Task: estimate the r2SCAN + SOC result for n-type conduction in C6H4BrCu2N5 (space group Cc) (remark: The undoped crystal's own electrons and holes change the coefficient by 10 μV/K or more up to 10¹⁸ per cm³ at 900 K, and the second set's often at heavier doping and lower temperature too. Those values hang on the gap, and on giving electrons and holes the same relaxation time. r2SCAN usually makes a gap too narrow. HSE06 gives these bands a gap of 2.37 eV; The electrons are so heavy that they may hop rather than move in bands, which the calculation assumes).
Answer: absolute Seebeck coefficient S(T = 600 K) at doping level N = 1e+18 cm⁻³ -772 μV K⁻¹, absolute Seebeck coefficient S(T = 600 K) at doping level N = 1e+19 cm⁻³ -574 μV K⁻¹, absolute Seebeck coefficient S(T = 600 K) at doping level N = 1e+20 cm⁻³ -375 μV K⁻¹ and absolute Seebeck coefficient S(T = 600 K) at doping level N = 1e+21 cm⁻³ -176 μV K⁻¹